First-principles data

formula	case	theory	remark	In 3d binding energy relative to the average for indium in the defect-free film [eV]
amorphous form of InGaZnO4	In atom (with a share of the trapped electrons; neighbours O at 2.12, 2.23, 2.25, 2.29 and 2.40 Å; nearest metal Ga at 2.90 Å; 2.04 Å from the defect) at an O vacancy (charge 0; the missing O was bonded to 2 In, 1 Ga and 1 Zn; nearest metals Ga at 1.4 Å, In at 2.0 Å, Zn at 2.5 Å, In at 2.7 Å and Zn at 3.2 Å)	LAK ΔSCF on r²SCAN geometries	not checked against measurements; a learned potential made the glass	-0.42
amorphous In2O3	In atom (with a share of the trapped electrons; neighbours O at 2.18, 2.20, 2.25 and 2.29 Å; nearest metal In at 2.93 Å; 4.2 Å from the defect) at interstitial H (charge -1; as a hydroxyl; nearest metals In at 2.6 Å, In at 2.7 Å, In at 3.0 Å, In at 3.2 Å and In at 3.2 Å)	HSE06 ΔSCF on r²SCAN geometries	not checked against measurements; a learned potential made the glass; it may ionize in a larger cell; metals trap two of the electrons, and in HSE06 such forms are almost never as stable as charge +1; includes a lasting rearrangement of the glass; without the cell's charged background, about 0.2 eV higher per unit of positive charge	-0.30